Simulation summary

Q: What does HSE06 give for monoclinic W$_{2}$O$_{3}$I$_{4}$ (C2/m, no. 12)?
A: The calculated bandgap is 0.00 eV.

Task: estimate the r2SCAN+rVV10 result for tetragonal Bi$_{8}$Pd$_{3}$Ce$_{4}$ (P$\bar{4}$m2, no. 115).
Answer: calculated bandgap 0.00 eV